Computed values

Calculations on CsNa2Pb2Cl7 (P4/mmm) with r²SCAN yield a formation energy of -1.74 eV/atom.

With HSE, we obtain for Na2PdH3 (Cmmm, #65) a formation energy of -0.31 eV/atom.

With r²SCAN, we obtain for KPt(PO4)2 (C2/m) a formation energy of -1.79 eV/atom.

With r²SCAN, we obtain for Ta7Co6 (R-3m, #166) a formation energy of -0.15 eV/atom.

With r²SCAN, we obtain for LaPa2Zn9 (R-3m, #166) a formation energy of -0.21 eV/atom.

Calculations on ScRhBi (P-62c, #190) with r²SCAN yield a formation energy of -0.71 eV/atom.

With r²SCAN, we obtain for ScCoH6 (R-3m) a formation energy of -0.22 eV/atom.

Calculations on NaAlH4 (Cmcm) with r²SCAN yield a formation energy of -0.20 eV/atom. When NaAlH4 (I41/a) is measured, the formation enthalpy is -115.5 kJ/mol, or -0.1995 eV/atom (298 K).

Calculations on Ti5Ga3 (P6_3/mcm, #193) with r²SCAN yield a formation energy of -0.48 eV/atom.

Calculations on Li10Mn8Ni9Ge9 (Imm2) with r²SCAN yield a formation energy of -0.35 eV/atom.

With GGA-PBE, we obtain for Ba2MgBr6 (Fm-3m, #225) a formation energy of -1.89 eV/atom.

Calculations on LiSrGaN2 (P2/m, #10) with r²SCAN yield a formation energy of -0.70 eV/atom.

Calculations on TaPdSi (Pnma, #62) with r²SCAN yield a formation energy of -0.63 eV/atom.

With r2SCAN+rVV10, we obtain for Li2Ba2OTe2 (I4/mmm, #139) a formation energy of -1.86 eV/atom.

With r²SCAN, we obtain for NaAgO (I4/mmm, #139) a formation energy of -0.92 eV/atom.

With r²SCAN, we obtain for K2V2Br5F (P2_1, #4) a formation energy of -1.81 eV/atom.